{"compound": "hexagonal As₃MnZr₅", "space_group": "#193", "method": "r²SCAN+SOC", "MCA constant [MJ/m³]": -0.14, "magnetic anisotropy ΔE [meV per magnetic atom]": -0.14}
{"compound": "tetragonal AgFeLa₂N", "space_group": "#123", "method": "r²SCAN+SOC", "MCA constant [MJ/m³]": 0.064, "magnetic anisotropy ΔE [meV per magnetic atom]": 0.042}
{"compound": "orthorhombic Co₅Ni₆Pt", "space_group": "#65", "method": "r²SCAN+SOC", "MCA constant [MJ/m³]": 1.29, "magnetic anisotropy ΔE [meV per magnetic atom]": 0.098, "magnetic anisotropy field H_K [T]": 2.6, "magnetic hardness parameter κ": 1.00, "BH_max limit [kJ/m³]": 323}
{"compound": "Cr2FeC2", "space_group": "Cmcm", "method": "r²SCAN+SOC", "MCA constant [MJ/m³]": 0.0014, "magnetic anisotropy ΔE [meV per magnetic atom]": 0.0001}
{"compound": "zeta phase FeZn₁₃", "method": "r²SCAN+SOC", "MCA constant [MJ/m³]": 0.0035, "magnetic anisotropy ΔE [meV per magnetic atom]": 0.0043}
{"compound": "triclinic C₁₈H₃₂MnN₂O₈P₂", "space_group": "#2", "method": "r²SCAN+SOC", "MCA constant [MJ/m³]": 0.0003, "magnetic anisotropy ΔE [meV per magnetic atom]": 0.0010}
{"compound": "Zr3FeAl3Sn2", "space_group": "P-62m", "method": "r²SCAN+SOC", "MCA constant [MJ/m³]": 0.048, "magnetic anisotropy ΔE [meV per magnetic atom]": 0.052}
{"compound": "buetschliite-type K₂MnO₆Se₂", "method": "r²SCAN+SOC", "MCA constant [MJ/m³]": 0.012, "magnetic anisotropy ΔE [meV per magnetic atom]": 0.013}
{"compound": "Cr5Ga", "space_group": "Cmmm", "method": "r²SCAN+SOC", "MCA constant [MJ/m³]": 0.043, "magnetic anisotropy ΔE [meV per magnetic atom]": 0.0043, "magnetic anisotropy field H_K [T]": 0.25, "magnetic hardness parameter κ": 0.54, "BH_max limit [kJ/m³]": 37}
{"compound": "tetragonal FePZr", "space_group": "#129", "method": "r²SCAN+SOC", "MCA constant [MJ/m³]": -1.39, "magnetic anisotropy ΔE [meV per magnetic atom]": -0.39}
{"compound": "tetragonal Ni₈Sc", "space_group": "#139", "method": "r²SCAN+SOC", "MCA constant [MJ/m³]": 0.18, "magnetic anisotropy ΔE [meV per magnetic atom]": 0.014, "magnetic anisotropy field H_K [T]": 0.89, "magnetic hardness parameter κ": 0.95, "BH_max limit [kJ/m³]": 49}
{"compound": "tetragonal LaNiP₂V", "space_group": "#119", "method": "r²SCAN+SOC", "MCA constant [MJ/m³]": 0.40, "magnetic anisotropy ΔE [meV per magnetic atom]": 0.22, "magnetic anisotropy field H_K [T]": 3.8, "magnetic hardness parameter κ": 2.67, "BH_max limit [kJ/m³]": 14}
{"compound": "orthorhombic CrFe₁₄Si", "space_group": "#65", "method": "r²SCAN+SOC", "MCA constant [MJ/m³]": 0.092, "magnetic anisotropy ΔE [meV per magnetic atom]": 0.0072, "magnetic anisotropy field H_K [T]": 0.11, "magnetic hardness parameter κ": 0.17, "BH_max limit [kJ/m³]": 174}
{"compound": "orthorhombic CoRhY", "space_group": "#74", "method": "r²SCAN+SOC", "MCA constant [MJ/m³]": 0.082, "magnetic anisotropy ΔE [meV per magnetic atom]": 0.026, "magnetic anisotropy field H_K [T]": 0.50, "magnetic hardness parameter κ": 0.78, "BH_max limit [kJ/m³]": 34}
{"compound": "monoclinic AgCl₆Cs₂V", "space_group": "#12", "method": "r²SCAN+SOC", "MCA constant [MJ/m³]": 0.0038, "magnetic anisotropy ΔE [meV per magnetic atom]": 0.0065}
{"compound": "cubic Mn₃Ni₂Si", "space_group": "#227", "method": "r²SCAN+SOC", "MCA constant [MJ/m³]": -0.048, "magnetic anisotropy ΔE [meV per magnetic atom]": -0.0077}
{"compound": "cubic Fe₂NbSc", "space_group": "#225", "method": "r²SCAN+SOC", "MCA constant [MJ/m³]": 0.030, "magnetic anisotropy ΔE [meV per magnetic atom]": 0.0056}
{"compound": "rhombohedral EuO₈P₂Sr₂", "space_group": "#166", "method": "r²SCAN+SOC", "MCA constant [MJ/m³]": 0.047, "magnetic anisotropy ΔE [meV per magnetic atom]": 0.048}
{"compound": "orthorhombic Co₂Fe₃Pt₃", "space_group": "#71", "method": "r²SCAN+SOC", "MCA constant [MJ/m³]": 5.31, "magnetic anisotropy ΔE [meV per magnetic atom]": 0.70, "magnetic anisotropy field H_K [T]": 8.5}
{"compound": "LuMn6Ge6", "space_group": "P6/mmm", "method": "r²SCAN+SOC", "MCA constant [MJ/m³]": -0.33, "magnetic anisotropy ΔE [meV per magnetic atom]": -0.063}
{"compound": "tetragonal Ca₂FeIr₄Si₃", "space_group": "#115", "method": "r²SCAN+SOC", "MCA constant [MJ/m³]": 3.01, "magnetic anisotropy ΔE [meV per magnetic atom]": 3.2}
{"compound": "tetragonal Ca₂Mn₆ScSi₆", "space_group": "#139", "method": "r²SCAN+SOC", "MCA constant [MJ/m³]": 0.36}
{"compound": "tetragonal Co₂GaMo", "space_group": "#123", "method": "r²SCAN+SOC", "MCA constant [MJ/m³]": 0.30, "magnetic anisotropy ΔE [meV per magnetic atom]": 0.047}
{"compound": "LaVOTe2", "space_group": "C2/m", "method": "r²SCAN+SOC", "MCA constant [MJ/m³]": 0.81, "magnetic anisotropy ΔE [meV per magnetic atom]": 0.59, "magnetic anisotropy field H_K [T]": 9.3, "magnetic hardness parameter κ": 4.62, "BH_max limit [kJ/m³]": 10}
{"compound": "TiV2Ni9", "space_group": "P4/mmm", "method": "r²SCAN+SOC", "MCA constant [MJ/m³]": -0.084, "magnetic anisotropy ΔE [meV per magnetic atom]": -0.035}
{"compound": "tetragonal FePt₉Ti₂", "space_group": "#123", "method": "r²SCAN+SOC", "MCA constant [MJ/m³]": 0.22, "magnetic anisotropy ΔE [meV per magnetic atom]": 0.25}
{"compound": "rhombohedral Ru₃Si₂V₃", "space_group": "#160", "method": "r²SCAN+SOC", "MCA constant [MJ/m³]": 0.11, "magnetic anisotropy ΔE [meV per magnetic atom]": 0.070}
{"compound": "hexagonal Ba₂CuNiSb₂", "space_group": "#187", "method": "r²SCAN+SOC", "MCA constant [MJ/m³]": 0.15, "magnetic anisotropy ΔE [meV per magnetic atom]": 0.16}
{"compound": "tetragonal Fe₃MnPd₁₂", "space_group": "#123", "method": "r²SCAN+SOC", "MCA constant [MJ/m³]": 0.020, "magnetic anisotropy ΔE [meV per magnetic atom]": 0.0074}
{"compound": "PbGd2F8", "space_group": "C2/m", "method": "r²SCAN+SOC", "MCA constant [MJ/m³]": 0.16, "magnetic anisotropy ΔE [meV per magnetic atom]": 0.078}
{"compound": "orthorhombic Co₄Ga₃Mn", "space_group": "#47", "method": "r²SCAN+SOC", "MCA constant [MJ/m³]": 0.35, "magnetic anisotropy ΔE [meV per magnetic atom]": 0.041, "magnetic anisotropy field H_K [T]": 1.4, "magnetic hardness parameter κ": 1.06, "BH_max limit [kJ/m³]": 78}
{"compound": "tetragonal triiron boride", "space_group": "#82", "experiment": "magnetic anisotropy constant = -0.32 MJ/m³ (tetragonal, 298 K)", "method": "r²SCAN+SOC", "MCA constant [MJ/m³]": 0.063, "magnetic anisotropy ΔE [meV per magnetic atom]": 0.0052}